Calculations on the P-4m2 phase of InAlP2 in which germanium substitutes for 12.5% of the indium atoms (1.4×10²¹ dopants per cm³) (ordered alloy, neutral dopants in a periodic supercell, undoped r2SCAN lattice parameters, without SOC) with LAK on r2SCAN geometries (remark: not checked against measurements) yield a magnetic moment per dopant of 0.94 μB, a magnetic moment on Ge of 0.18 μB and a magnetic moment on Ge's neighbors of 0.28 μB.

With TASK on r2SCAN geometries, we obtain for 4H-SiC (P63mc) with a substitutional Be concentration of 1.3×10²¹/cm³ (2.78% of C lattice sites) (ordered neutral k-site dopants, 4 Si neighbors, undoped-host lattice (r2SCAN), site sym. 3m, w/o SOC) (remark: not checked against measurements; another form is close in energy, and other methods may prefer it) a magnetic moment per dopant of 2 μB, a magnetic moment on Be of 0.43 μB and a magnetic moment on Be's neighbors of 0.42 μB.